Simulation summary

decomposition of SiClN(C(CH$_3$)(NCH(CH$_3$)$_2$))(CH(CH$_3$)$_2$)* into SiN(C(CH$_3$)(NCH(CH$_3$)$_2$))(CH(CH$_3$)$_2$)* and Cl* on the Ni/Si termination of NiSi(010) (b < a < c axis convention) was studied in rev-vdW-DF2, where its length of the breaking Si-Cl bond in the transition state equals 2.48 Å, its imaginary frequency of the transition state (magnitude, rigid slab) equals 66 1/cm, its q$_{ads}$(TS), net Bader charge equals -1.31 e and its zero-point energy correction to the forward activation energy equals -0.05 eV.